According to r2SCAN+rVV10, a single Co adatom on Ru(0001) with W in a quarter of its top layer (remark: not checked against measurements; the added element's arrangement is assumed) has a hopping diffusion barrier in the easiest direction of 0.267 eV.
According to GGA-PBEsol, B3 (zinc blende) AlN substitutionally doped with 2.08 cation% Hf and 2.08 anion% C (stress-free, Al47HfCN47 SQS supercell, one configuration) (remark: not checked against measurements) has a lattice constant a of 4.392 Å.